First-principles data

Within DFT-r2SCAN, CaDy₂Ta₂WN₆ (space group C222₁, No. 20) (remark: 4f moments left out) is found to have a net spin moment of 0.00 μB/atom.
TlPaO3 (space group Pm-3m) was studied in HSEsol, where its formation energy equals -2.86 eV/atom.